DFT results

Formula; Symmetry; System; Method; Result
Hf2Si2CGe3; Cmm2; -; SOGGA; density of states within about 0.2 eV of the Fermi level 0.384 states/eV per atom
B2 RuAl; Pm-3m; -1.6% biaxial strain in the (110) plane; PBEsol+SOC; "density of states within about 0.2 eV of the Fermi level 0.747 states/eV per atom; mean Fermi velocity 5.727 10⁵ m/s"
YAuPb; P63/mmc; on the lattice of YCuPb; r2SCAN; density of states within about 0.2 eV of the Fermi level 0.435 states/eV per atom
C40 vanadium disilicide; -; (112̄0) biaxial strain, ε = +1%; r2SCAN; "density of states within about 0.2 eV of the Fermi level 0.559 states/eV per atom; mean in-plane stress, positive in tension 4.685 GPa"
P1 Pt5 Sc1; No. 123; -; HSE06; "density of states within about 0.2 eV of the Fermi level 0.132 states/eV per atom; shear modulus (Hill average) 81.44 GPa; Young's modulus (Hill average) 218.5 GPa; elastic constant C11 330.2 GPa; elastic constant C12 214.3 GPa; elastic constant C13 147.9 GPa"
Ag2 Au4 Li3; No. 12; -; PBEsol; density of states within about 0.2 eV of the Fermi level 0.247 states/eV per atom
Ni2 Ru1 Si2; No. 139; -; rMGGAC; density of states within about 0.2 eV of the Fermi level 0.433 states/eV per atom
MnPd3Co3Pt; P4mm; -; r2SCAN; "density of states within about 0.2 eV of the Fermi level 0.656 states/eV per atom; spin polarisation near the Fermi level -58.09 %; largest spin moment on one atom 3.970 μB"
As2 In4 N1 Sb1; No. 160; uniaxial strain ε = -2% along [0001]; optB88-vdW; density of states within about 0.2 eV of the Fermi level 0.121 states/eV per atom
In1 Mg1 Rb1 Te2; No. 67; -; LDA; density of states within about 0.2 eV of the Fermi level 0.193 states/eV per atom
Co3 Ga4 Pt1; No. 146; -; PBEsol; "density of states within about 0.2 eV of the Fermi level 0.801 states/eV per atom; spin polarisation near the Fermi level -11.66 %; largest spin moment on one atom 0.391 μB"
Al2 Co2 Y1; No. 139; -; vdW-DF-cx; density of states within about 0.2 eV of the Fermi level 0.849 states/eV per atom
Co5 Ir2 Pt3; No. 156; (0001) plane strained biaxially by +2.25%, remaining dimensions unchanged; PBEsol; "density of states within about 0.2 eV of the Fermi level 1.239 states/eV per atom; spin polarisation near the Fermi level -23.54 %; largest spin moment on one atom 1.940 μB; mean in-plane stress, positive in tension 13.22 GPa"
Ni4 Sc1 Zn1; No. 216; (001) biaxial strain, ε = -0.75%; r2SCAN; "density of states within about 0.2 eV of the Fermi level 0.577 states/eV per atom; energy relative to the unstrained cell 1.125 meV/atom; mean in-plane stress, positive in tension -1.971 GPa"
Al1 Ru1 Se6 Sr2; No. 225; -; OFR2; "density of states within about 0.2 eV of the Fermi level 0.805 states/eV per atom; spin polarisation near the Fermi level 8.23 %; largest spin moment on one atom 1.053 μB"
N4 Zr5; No. 166; -; PBEsol; density of states within about 0.2 eV of the Fermi level 0.511 states/eV per atom